Calculated properties

the reaction O2* → 2 O* on Si-terminated Mo3Si(110) precovered with 17.0 O per nm², 1.35 nm² cell
functional: harmonic transition-state theory on RPBE//rev-vdW-DF2
remark: the surface itself rearranges; the layer rearranges into a lower form than its reference; an adsorbed state may be short-lived; it may split as it lands; the layer has a lower arrangement that the search missed; counts from the reactant's rearranged layer; the search may have missed a lower arrangement of the layer; may include a further rebuilding of the surface
decadic logarithm of the forward rate coefficient in s⁻¹ at 200 °C: 6.5
decadic logarithm of the forward rate coefficient in s⁻¹ at 300 °C: 7.6
decadic logarithm of the forward rate coefficient in s⁻¹ at 400 °C: 8.4

amorphous InGaZnO4 with 6.9 OH per nm², Zn atom (bonded to 3 O of the surface) of the adsorbed product of the step O-H* + O-ZnEt* → (O)2Zn* + C2H6 (earlier: ZnEt2 binds at O-H and loses Et as C2H6), coverage 0.86 per nm²
functional: PBEsol ΔSCF on r2SCAN+rVV10 geometries
remark: its lab check passed, but had no case like this; one small patch, and a learned potential made the glass; the surface is metastable, as it has a lower form; the product may have lower forms
zinc 2p3/2 core-electron binding energy shift (ΔCEBE) from the same level in the substrate: 1.35 eV